RPBE on r2SCAN geometries predicts that one impact of a neutral 8 eV He atom on bare W(100) (incident along the normal, on a line that passes 0.42 Å from W at the top and 1.76 Å from W 1.5 Å below the top, slab at 0 K, at the moment of the greatest force on the projectile) (remark: not checked against measurements; one trajectory, not a mean) has a relative potential energy (reference: substrate at rest, projectile far from the surface) of 7.70 eV.

r2SCAN with semicore states predicts that a Zn atom (bonded to 5 O at 1.98 to 2.17 Å) in amorphous 5:1:3 indium-gallium-zinc oxide (quenched sample no. 2, free of defects) (remark: such values missed their lab check; a learned potential made the glass) has a zinc-67 quadrupolar coupling C_Q of 19.8 MHz.

r2SCAN+rVV10//rev-vdW-DF2 gives the reaction Ru(C2H5)Cp(CO)2* → Ru(C2H5)Cp(CO)* + CO* on Ru(0001) precovered with 1.9 (Cp) per nm² (supercell area of 1.59 nm²) (remark: the same calculation in rev-vdW-DF2 missed its lab check on clean surfaces' barriers) a barrier height from the adsorbed reactant to the transition state of 0.17 eV, an E_a,app (from the gas-phase reactant) of -3.14 eV and a ΔE_a,app (covered − clean), with gas-phase reference states of 0.03 eV.

ωB97M-V//r2SCAN+rVV10 predicts that SiH4 on the AlN(0001) surface with three F atoms per four top-layer Al (molecularly adsorbed at 1.00 per nm²) (remark: not checked against measurements; the slab has an unscreened polarization field; a bond of the surface opens) has an E_ad (negative values indicate attraction to the surface) of -0.72 eV.

r2SCAN+rVV10 predicts that the band of the bend of OH bonded to Si (one mode per cell) at the reacting site after the step O-H* + O-Hf(NEtMe)3* → (O)2Hf(NEtMe)2* + HNEtMe (earlier: Hf(NEtMe)4 binds at O-H and loses NEtMe as HNEtMe) on a-SiO2 (4.1 OH/nm²) (1.5 nm² surface cell) (remark: such values missed their lab check in r2SCAN+rVV10; one small patch, and a learned potential made the glass; the product may have lower forms) has a harmonic wavenumber of 935 1/cm.

r2SCAN+rVV10 gives substitutional defect Mg_W in an unsupported 2H-WSe2 sheet one monolayer thick (remark: such values missed their lab check) an E(0/1+) - E_VBM of -0.02 eV, an E_CBM - E(0/1+) of 1.72 eV, an ε(+1/0) − E_vac of -5.36 eV, an E(1-/0) - E_VBM of 0.78 eV, an E_CBM - E(1-/0) of 0.92 eV and an ε(0/-1) − E_vac of -4.56 eV.

RPBE//rev-vdW-DF2 gives atomic Cl adsorbed on Mo/Si-terminated tetragonal MoSi2(110) (remark: the same calculation in rev-vdW-DF2 missed its lab check on binding energies) a G_ads (harmonic), 10 Pa, 200 °C of -2.29 eV, a G_ads (harmonic), 10 Pa, 300 °C of -2.09 eV and a G_ads (harmonic), 10 Pa, 400 °C of -1.89 eV.

ωB97M-V//ωB97X-D3(BJ) gives neutral loss of OH on electron ionization of gaseous TeO(OH) (products: TeO⁺ + OH + 2 e⁻) (remark: not checked against measurements) a 0 K thermochemical threshold energy of 12.07 eV.

PBE0-D3(BJ)//ωB97X-D3(BJ) gives the gas-phase protolysis Pt(acac)2 + HCOOH → Pt(HCOO)(acac) + Hacac (Hacac: acetylacetone (enol), acac: acetylacetonate) (remark: the same calculation in ωB97M-V missed its lab check on transition metals' reaction enthalpies) an enthalpy change from reactants to products at 298 K of 58.4 kJ mol⁻¹.

transition-state theory on optB88-vdW//r2SCAN+rVV10 gives the reaction O-H* + HfCp2Me2 → O-Hf(C5H5)2Me* + CH4 (HfCp2Me2 = bis(cyclopentadienyl)dimethylhafnium) at a full inhibitor layer of aniline (bound by aniline + OH* → C6H6N* + H2O; 4.2 per nm²) on amorphous HfO2 with 6.7 OH per nm² (1.19 nm² cell, gas at 10 Pa) (remark: not checked against measurements; from a constrained structure, not a true saddle; one patch of a glass that a learned potential made; with estimated vibrations) a log10 of the forward rate constant from the adsorbed state (s⁻¹) at 250 °C of -45.8.

B2GP-PLYP-D3(BJ)//ωB97X-D3(BJ) gives dissociative electron attachment to gas-phase Co(SiH3)(CO)4 producing Co(SiH3)(CO)3⁻ and CO (remark: not checked against measurements; the double hybrid and the other functionals disagree; spin-contaminated) a 0 K thermochemical threshold energy of 1.43 eV.

HSE06 + Boltzmann transport with a constant mean free path gives Mg2Cu (Fddd) (r2SCAN structure, axes a < b < c) (remark: the same calculation in r2SCAN missed its lab check) an apparent carrier conc. n_Hall at 295 K (from magnitude of avg. R_H) of 17.8 ×10²² cm⁻³ and a Hall-effect mobility at 295 K per nm of carrier mean free path of 0.250 cm²/Vs.

optB88-vdW//r2SCAN+rVV10 gives the reaction O-H* + Si2H6 → O-SiH2(SiH3)* + H2 on amorphous Si2N2O with 1.7 NH2, 3.4 OH and 3.4 NH per nm² (1.18 nm² cell) (remark: not checked against measurements; its edge-sharing tetrahedra may be unusually reactive; one patch of a glass that a learned potential made; the slab has a lower form) a reaction energy to the adsorbed products, relative to the separated reactants of -1.07 eV and a ΔE_rxn (separated reactants → separated products) of -1.13 eV.

r2SCAN+rVV10 gives a Cl atom (bonded to Mo) of intact adsorbed MoOCl4 on clean (110) surface of NiAl (coverage 1.08 × 10¹⁴ cm⁻²) (remark: may be in another magnetic state; at best metastable, as a reacted form is lower) a bonded Cl–Mo distance of 2.30 Å and a z coordinate relative to the highest non-hydrogen atom of the slab without adsorbate of 4.6 Å.

HSE06 gives the N_{i}–O_{i} complex in silicon (charge 0, spin 1/2, about Cs symmetry, nucleus: Si with 1 N at 1.75 Å and 3 Si at 2.32 to 2.42 Å, 2.72 Å from the atom with the most spin) (remark: this charge is never the stable one) an atomic spin population (Voronoi partitioning) of 0.028 electrons, a l = 0 projected spin population in the atom's PAW sphere of 0.004 electrons and a N_d↑ − N_d↓ in the atom's PAW sphere of 0.006 electrons.

BEEF-vdW on rescaled rev-vdW-DF2 geometries gives Zn substituting for one Si atom 4.2 Å beneath the Ru/Si-terminated (110) surface of CsCl-type RuSi (remark: the same calculation in rev-vdW-DF2 missed its lab check on pure metals) a ΔE_sub (Zn from Zn(s), Si to Si(s)) of 0.74 eV.

RPBE//rev-vdW-DF2 predicts that the reaction 4/3 RuAl(s) + Al(CH3)2Cl(g) → 2/3 Ru2Al3(s) + 1/3 AlCl3(s) + 1/2 C(s) + 3/2 CH4(g) (remark: this method missed its lab check, putting depositions too far uphill) has an E_elec(products) − E_elec(reactants) of -1.16 eV, a ΔG at 200 °C with each gas at 1 bar of -0.98 eV, a ΔG at 300 °C with each gas at 1 bar of -0.95 eV and a ΔG at 400 °C with each gas at 1 bar of -0.91 eV.

HSE06 predicts that dysprosium-doped Hf0.5Zr0.5O2 in the polar Pca2_1 phase, Dy on 18.8% of cation sites with compensating V_O on 4.69% of O sites (fully relaxed, single Hf13Zr13Dy6O61 SQS) (remark: not checked against measurements; the polar phase is strongly distorted; a more distorted form of the stress-free polar phase is lower; 4f levels left out) has a calculated E_g (counting any defect levels) of 5.36 eV.

HSE06-D3//r2SCAN+rVV10 predicts that MoOCl4 on (2×1) Si0.5Ge0.5(100) with the dimer dangling bonds saturated by hydrogen, one H per dimer atom (molecularly adsorbed at 0.82 per nm²) (remark: not checked against measurements; its spin isn't that in which it was relaxed; the program warned about an electronic state; the gap nearly closes, so it's sensitive to the cell and method; one random arrangement of the alloy) has an E_ad (negative values indicate attraction to the surface) of -1.02 eV.

HSE06 predicts that self-trapped holes (a peroxide at charge +2) in amorphous Ga-Zn oxide (Ga:Zn = 5:1) (on atoms within a few Å of an O site at the top of the valence band, originally bonded to Ga at 1.90 Å, Ga at 1.90 Å, Zn at 2.07 Å, Ga at 2.29 Å) (remark: a learned potential made the glass; not checked against measurements, and a related check on crystals missed; one site in one model) has an E_CBM - E(0/2+) of 2.45 eV and an E(0/2+) - E_VBM of 1.05 eV.

HISS predicts that missing oxygen atom in amorphous In-Ga-Zn oxide with In, Ga and Zn in the atomic ratio 3:1:1 (168-atom model no. 3, E_F = E_CBM, chemical potential from ½O2) (remark: a learned potential made the glass; not checked against measurements; the highest saddle's energy is only estimated) has a combined formation (lowest) and long-range migration energy, E_f + E_b, in the +2 charge state of 4.29 eV.

ωB97M-V//ωB97X-D3(BJ) gives the gas-phase dissociation SnH3Br⁻ → SnH2Br + H⁻ (remark: not checked against measurements) a 0 K dissociation energy of 3.07 eV.

r2SCAN+rVV10 gives SiH2I2 adsorbed on a free sheet of graphene (coverage 0.77 per nm², intact) (remark: not checked against measurements) an E_ad (negative values indicate attraction to the surface) of -0.41 eV.

r²SCAN predicts that an O atom (bonded to 3 In; 2.00 Å from the defect) at an O vacancy (charge +2; the missing O was bonded to 4 In; nearest metals In at 2.2 Å, In at 2.4 Å, In at 2.4 Å, In at 2.7 Å and In at 4.0 Å) in In2O3 in the amorphous state (remark: not checked against measurements; a learned potential made the glass; without the cell's charged background, about 0.2 eV higher per unit of positive charge; with the core hole its sign may differ) has an initial-state chemical shift of the O 1s binding energy from its mean in the defect-free film of 0.29 eV and an O 1s binding energy shift in the initial-state approximation, relative to the same atom without the defect of 0.49 eV.

HSE06 on r2SCAN geometries gives an O atom (bonded to 2 In and 1 Zn; 3.42 Å from the defect) at interstitial H (charge +1; as a hydroxyl; nearest metals Zn at 2.5 Å, Zn at 2.6 Å, Zn at 2.6 Å, Zn at 2.7 Å and Zn at 2.7 Å) in amorphous In-Zn-O with In:Zn = 1:1 (remark: such values missed their lab check; a learned potential made the glass; the structure isn't a minimum in HSE06; includes a lasting rearrangement of the glass) a NQCC C_Q for ¹⁷O of 4.65 MHz.

r²SCAN predicts that a Ga atom (neighbours O at 1.82, 1.83 and 1.87 Å; H at 1.62 Å; nearest metal Ga at 3.05 Å; 1.62 Å from the defect) at an O vacancy holding one H (charge -1; as H on metal; the missing O was bonded to 1 In, 1 Ga and 1 Zn; nearest metals Ga at 1.8 Å, Zn at 1.9 Å, In at 2.6 Å, Ga at 2.8 Å and Ga at 3.4 Å) in amorphous InGaZnO4 of low density (5.53 g/cm³) (remark: such values missed their lab check; a learned potential made the glass; metals trap two of the electrons, and in HSE06 such forms are almost never as stable as charge +1) has a C_Q(⁷¹Ga) of 11.0 MHz and an asymmetry η_Q of the quadrupole coupling tensor of 0.34.

r2SCAN+rVV10 predicts that tricarbonyl(trimethylenemethane)ruthenium adsorbed on a full inhibitor layer of bis(dimethylamino)dimethylsilane (bound by SiMe2(NMe2)2 + H* → SiC4H12N* + C2H7N; 3.1 per nm²) on amorphous Ta2O5 with 4.7 OH per nm² (1.27 nm² cell) (remark: one patch of a glass that a learned potential made; the slab has a lower form) has a shortest intermolecular H···H contact (molecule to inhibitor) of 2.20 Å, an elevation of the precursor's Ru above the highest non-hydrogen atom of the undisturbed layer of 2.0 Å and a Bader net charge of the adsorbate of -0.01 e.

ωB97M-V//ωB97X-D3(BJ) gives the gas-phase ligand exchange Pt(acac)2 + AlH(CH3)2 → PtH(acac) + Al(acac)(CH3)2 (acac: acetylacetonate) an Eckart tunnelling correction κ for the highest-energy TS at 100 °C of 1, an Eckart tunnelling correction κ for the highest-energy TS at 200 °C of 1, an Eckart tunnelling correction κ for the highest-energy TS at 300 °C of 1 and an Eckart tunnelling correction κ for the highest-energy TS at 400 °C of 1.

r2SCAN+rVV10 gives (Zn, Zr)-codoped w-AlN with Zn on 16.7% and Zr on 16.7% of cation sites ((0001) film, +1% biaxial strain, one Al32Zn8Zr8N48 SQS, single-domain) (remark: not checked against measurements) an elastic tensor component C11 of 304 GPa, an elastic tensor component C12 of 135 GPa, an elastic tensor component C13 of 121 GPa, an elastic tensor component C33 of 243 GPa and an elastic tensor component C44 of 98 GPa.

r²SCAN gives Cu-site P at the energy barrier top for 1/2[1-10] shear on (110) in copper (Fm-3m) a phosphorus Bader net charge at the nearest site to the fault plane of -0.55 e, a nearest-neighbour distance of P at the site closest to the fault plane of 2.285 Å, a Bader charge of P far from the fault of -0.57 e, a nearest-neighbor distance of P far from the fault of 2.529 Å and a ΔV_rel at a site remote from the fault plane of 1.2 Å³.

r2SCAN+rVV10 gives the reaction C4H7O2* + H* → C3H8 + CO2* at a full inhibitor layer of butanoic acid (bound by nPrCOOH + OH* → C4H7O2* + H2O; 4.5 per nm²) on amorphous Al2O3 surface with an OH density of 7.2 nm⁻² (surface cell area 1.11 nm²) (remark: this method missed its lab check on layers' densities and losses; a product that is written as adsorbed lies loose; one patch of a glass that a learned potential made; other bonds change too; the slab has a lower form) an E_rxn, adsorbed final state of 0.59 eV, a reaction energy after desorption of the gaseous product of 0.84 eV and a reaction energy for desorption of the gaseous product of 0.25 eV.

HSE06 (relaxed in HSE06) predicts that interstitial H in amorphous In-Ga-Zn oxide (In:Ga:Zn = 2:2:1) (168-atom sample no. 1, Fermi level at the conduction band minimum, against ½H2) (remark: a learned potential made the glass; not checked against measurements) has a ΔE_f of the most stable configuration among the sites, q = +1 of -0.92 eV and a formation energy E_f at the most favorable site for charge -1, with the -1 state restricted to the hydride of 0.81 eV.